wurtzite aluminium nitride, complex of substitutional O on the N site and substitutional O on the N site (O_N–O_N), charge -1, spin 1/2, about C1 symmetry, nucleus: Al with 3 N at 1.94 to 1.98 Å and 1 Al at 2.54 Å, 3.0 Å from the atom with the most spin / hybrid DFT (HSE06) (remark: this charge is never the stable one; the isotropic part lacks core polarization) / ²⁷Al isotropic hyperfine coupling constant -70.9 MHz / ²⁷Al dipolar hyperfine coupling b (A∥ = a_iso + 2b) 12.4 MHz
theta-aluminium oxide, complex of substitutional F on the O site and substitutional F on the O site (F_O–F_O), charge +1, spin 1/2, on the O site with 3 Al at a mean 1.83 Å and the O site with 3 Al at a mean 1.79 Å, about C1 symmetry, nucleus: Al with 3 O at 1.75 to 1.80 Å and 1 F at 1.98 Å, 2.71 Å from the atom with the most spin / DD-PBE0 on HSE06 geometries (remark: this charge is never the stable one; the isotropic part lacks core polarization) / ²⁷Al isotropic hyperfine coupling constant 359 MHz / ²⁷Al dipolar hyperfine coupling b (A∥ = a_iso + 2b) 22.5 MHz